First-principles data

Q: What does LDA give for ZnWO4 (space group P2/c) (+2% uniaxial strain along [010], other dimensions held)?
A: The theoretical Eg is 2.63 eV.